At the rev-vdW-DF2 level, monoclinic ordered Sn0.5Ge0.5O in Cm shows an average electron effective mass of 0.43 m_e.
At the GW (G0W0@PBE) level, TlBiSe2 in R-3m shows a calculated min. direct gap of 0.521 eV.
According to AM05, monoclinic In2GeSiO7 in Cm has a cell volume per atom of 13 Å^3/atom.
According to revPBE+D3(BJ), hexagonal GeC3 in P-6m2 has a calculated bandgap energy of 0.0 eV.